Computed values

## Al3Cr2(110) slab (No. 213), 9.1 Å thick film
HSE12s results
average DOS within approximately ±0.2 eV of the Fermi level: 0.407 states/eV per atom

## Al2NiSr (No. 160), Ag(Ni) defect, dopant: Ag, 12.5%
r²SCAN+SOC results
average DOS within approximately ±0.4 eV of the Fermi level: 0.548 states/eV per atom

## ScZr4Ru5 (P4/mmm), (110) surface, 4.6 Å film
vdW-DF-cx results
remark: doubtful
average DOS within approximately ±0.2 eV of the Fermi level: 0.799 states/eV per atom

## rocksalt CeN, v(Ce)^× defect, calculated in a cell of 32 atoms
OFR2 results
remark: doubtful: the cells may be in different spin or electronic states, so their differences needn't come from the stated change
M_tot per cell: 6.831 μ_B

## A15 IrTi3 (No. 223)
r²SCAN results
average DOS within approximately ±0.4 eV of the Fermi level: 1.236 states/eV per atom

## AlMo2Ti (No. 216)
r²SCAN results
enthalpy of formation: -0.23 eV/atom

## Fe3C (No. 182), O(i)^× defect, calculated in a cell of 24 atoms
MS-B86bl results
average DOS within approximately ±0.4 eV of the Fermi level: 0.663 states/eV per atom
spin polarisation in the vicinity of the Fermi level: -31.38 %
M_tot per cell: 40.09 μ_B
maximum local spin moment: 2.394 μ_B

## Ag3AuZn (No. 8)
r²SCAN results
V/N: 16.7 Å3/atom

## Pt3VS2Se6, P(S) defect (next to 3 Pt) in a sheet, 1 in every 6 substituted
r²SCAN results
lattice parameter a: 3.625 Å
unit-cell parameter b: 12.28 Å
geometric thickness (center to center of the outermost atoms): 3.146 Å
mean distance between the dopant and its 3 nearest neighbours: 2.335 Å
ΔA_atom/A_atom: 0.534 %

## TaIr5 (Cmmm), (100) surface, 5.8 Å film
HSE12s results
E_vac − EF: 5.11 eV

## WCrInScO8 (No. 156)
SCAN results
median optical transition energy E_med: 6.417 eV

## SnGeSi4 (No. 156), Ga(Ge) defect (next to 1 Ge and 3 Si), 1 in every 6 substituted
PBEsol results
average DOS within approximately ±0.4 eV of the Fermi level: 0.099 states/eV per atom

## ordered Ga0.25Al0.75Sb (No. 9), Mg(Al) defect (site 1 of 3), 1 in every 12 substituted
LDA results
calculated maximum gap around the Fermi energy: 0.896 eV
calculated HOMO-LUMO energy gap ΔEHL: 0.000 eV

## RbCsHOCl(010) slab (No. 8), 6.5 Å thick film
r²SCAN+D4 results
CBM depth below vacuum: 1.40 eV

## Ir5Cr (No. 38), v(Ir)^× defect (site 2 of 5), 36-atom host supercell, Cr-rich regime
mBEEF results
remark: doubtful: it includes the strain energy of another functional's geometry
energy of formation: 2.14 eV

## β-MoGe2 (I4/mmm), Sc substituting for Ge, 1 in 18
PBEsol results
ΔE_sub: -0.13 eV